compound & theory & remark & energy at the step's foot relative to the terrace [eV] \\
\hline
single Zr adatom at a triangular-microfacet step edge (B step) on the (111) face of Al & PBEsol & a lower site may have been missed; the adatom is metastable, as it's lower once it enters or rearranges the surface & -1.153 \\
single Sb adatom at an A step (with a square microfacet) of Co(0001) & r2SCAN+rVV10 & - & -0.746 \\